Calculated properties

Crystal	Symmetry	System	Method	Remark	Result	measured
MnFe$_2$Co$_4$Ni$_5$	Pmmm, No. 47	-	PBE	-	density of states within about 0.4 eV of the Fermi level 1.006 states/eV per atom; spin polarisation near the Fermi level -17.06 %; largest spin moment on one atom 2.720 μB	-
BaW$_6$O$_{18}$	P6mm, No. 183	-	LDA	-	density of states within about 0.4 eV of the Fermi level 0.164 states/eV per atom	-
Ba$_4$Bi$_3$	I$\bar{4}$3d, No. 220	+1.5% (111) biaxial strain	r²SCAN	doubtful	density of states within about 0.4 eV of the Fermi level 0.632 states/eV per atom	-
ordered Pd$_2$Ge$_{0.5}$Si$_{0.5}$	P$\bar{6}$, No. 174	-2.25% biaxial strain in (0001), no Poisson relaxation	PBE	-	density of states within about 0.4 eV of the Fermi level 0.215 states/eV per atom; energy relative to the unstrained cell 18.91 meV/atom; mean in-plane stress, positive in tension -9.458 GPa	-
Hf$_3$V$_2$S$_{10}$	P$\bar{3}$m1, No. 164	-	LDA	-	density of states within about 0.4 eV of the Fermi level 0.370 states/eV per atom; spin polarisation near the Fermi level 64.01 %; largest spin moment on one atom 1.086 μB	-
CoNiSi$_4$	C2/m, No. 12	-	PBE	-	density of states within about 0.4 eV of the Fermi level 0.184 states/eV per atom	-
Sr$_3$Pt$_2$S$_7$	C2/m, No. 12	pressure: 1 GPa	optB88-vdW	doubtful	density of states within about 0.4 eV of the Fermi level 0.460 states/eV per atom	-
NbPCl	P$\bar{6}$m2, No. 187	pressure: 1.5 GPa	r²SCAN	-	density of states within about 0.4 eV of the Fermi level 0.589 states/eV per atom	-
copper peroxide	Fd$\bar{3}$m, No. 227	+2% (001) biaxial strain	PBEsol	-	density of states within about 0.4 eV of the Fermi level 1.106 states/eV per atom; largest spin moment on one atom 0.000 μB	-
PbGeCSi	P3m1	at 3 GPa	rev-vdW-DF2	-	density of states within about 0.4 eV of the Fermi level 0.208 states/eV per atom	-
HfZr$_3$Nb$_2$N$_6$	P3m1, No. 156	+1% (0001) biaxial strain	r²SCAN	-	density of states within about 0.4 eV of the Fermi level 0.374 states/eV per atom; mean in-plane stress, positive in tension 4.478 GPa	-
Mo3ZrNb2N6	P3m1	-	r²SCAN	-	density of states within about 0.4 eV of the Fermi level 0.534 states/eV per atom	-
Li$_2$MnTa$_3$O$_8$	R3m, No. 160	-	PBEsol	-	density of states within about 0.4 eV of the Fermi level 0.289 states/eV per atom; spin polarisation near the Fermi level 5.46 %; largest spin moment on one atom 4.124 μB	-
Zr$_3$Ta$_5$C$_8$	R$\bar{3}$m, No. 166	uniaxial [0001] strain of +0.8%	PBE	-	density of states within about 0.4 eV of the Fermi level 0.281 states/eV per atom	-
KNb4O5F	P4/mmm	+1.8% shear strain between [100] and [001]	LDA	-	density of states within about 0.4 eV of the Fermi level 0.243 states/eV per atom	-
HfSnGeSiSe$_8$	P2, No. 3	-	optB88-vdW	-	density of states within about 0.4 eV of the Fermi level 0.372 states/eV per atom	-
rock-salt CdTe	Fm-3m	-	PBE	-	density of states within about 0.4 eV of the Fermi level 0.367 states/eV per atom; shear modulus (Hill average) 19.78 GPa; Young's modulus (Hill average) 52.06 GPa; energy relative to the wurtzite structure 169.4 meV/atom; Poisson's ratio (Hill average) 0.316; longitudinal speed of sound in a polycrystal 3.270 km/s	CdTe (F-43m): shear modulus 14.2 GPa, Poisson's ratio 0.4; CdTe (cubic, F-43m): Young's modulus 36.52 GPa; CdTe (zincblende, F-43m): longitudinal speed of sound 3.4 km/s (300 K)
Ta$_5$NbN$_6$	Cm, No. 8	uniaxial [100] strain of +3%	r²SCAN	doubtful	density of states within about 0.4 eV of the Fermi level 0.107 states/eV per atom	-
RhCu	P$\bar{6}$m2, No. 187	-	r²SCAN	-	density of states within about 0.4 eV of the Fermi level 1.001 states/eV per atom; spin polarisation near the Fermi level -39.12 %; largest spin moment on one atom 0.633 μB	-
tetragonal Mn2Sb	P4/nmm	+1.5% uniaxial strain along [001]	PBE	-	density of states within about 0.4 eV of the Fermi level 0.846 states/eV per atom; largest spin moment on one atom 3.198 μB; uniaxial stress, positive in tension 1.420 GPa	unstrained Mn2Sb (Cu2Sb type, P4/nmm): ordered moment 2.13 μB (for Mn, M(I) site)
Ti3VO8	C2/m	+5.4% shear strain between [010] and [100]	PBE	doubtful	density of states within about 0.4 eV of the Fermi level 0.277 states/eV per atom; spin polarisation near the Fermi level 89.33 %	-
Al$_6$N$_3$PAs$_2$	Cm, No. 8	-	PBEsol	-	density of states within about 0.4 eV of the Fermi level 0.033 states/eV per atom	-
Nb$_2$O$_2$F$_3$	C2/c, No. 15	+1% (001) biaxial strain	PBE	doubtful	density of states within about 0.4 eV of the Fermi level 0.396 states/eV per atom	-
WMoZn12	R-3m	-4.5% biaxial strain in the (0001) plane, other dimensions held	PBEsol	doubtful	density of states within about 0.4 eV of the Fermi level 0.362 states/eV per atom	-
In$_3$Cu$_5$O$_4$	C2/m, No. 12	-	vdW-DF-cx	-	density of states within about 0.4 eV of the Fermi level 0.259 states/eV per atom	-
ZrTiN2	P2/m	+2.4% uniaxial strain along [001], other dimensions held	r²SCAN	-	density of states within about 0.4 eV of the Fermi level 0.391 states/eV per atom; energy relative to the unstrained cell 8.997 meV/atom; uniaxial stress, positive in tension 10.91 GPa	-
molybdenum monocarbide	P6$_3$/mmc, No. 194	-	revTPSS	doubtful: the average over energy may be far from the value at the Fermi level itself, and can even change the other way	density of states within about 0.4 eV of the Fermi level 0.355 states/eV per atom	-
Co$_{11}$Pd$_3$	P3m1, No. 156	+1.2% (0001) biaxial strain	PBEsol	-	density of states within about 0.4 eV of the Fermi level 0.930 states/eV per atom; spin polarisation near the Fermi level -63.16 %; largest spin moment on one atom 1.868 μB; energy relative to the unstrained cell 4.633 meV/atom; mean in-plane stress, positive in tension 5.246 GPa	-
Ta4Co7Cu	C2/m	-1% biaxial strain in the (100) plane	AM05	-	density of states within about 0.4 eV of the Fermi level 1.333 states/eV per atom; energy relative to the unstrained cell 4.209 meV/atom; mean in-plane stress, positive in tension -5.750 GPa	-
NbSn$_2$	Fddd, No. 70	-	PBE	-	density of states within about 0.4 eV of the Fermi level 0.547 states/eV per atom	-
WNb2VO8	Pm	-	r²SCAN	-	density of states within about 0.4 eV of the Fermi level 0.379 states/eV per atom; spin polarisation near the Fermi level 29.41 %; largest spin moment on one atom 1.419 μB	-
Mo$_2$ZrN$_3$	P6$_3$/mmc, No. 194	-	PBE	-	density of states within about 0.4 eV of the Fermi level 0.482 states/eV per atom; energy relative to the P-3m1 order -13.20 meV/atom	-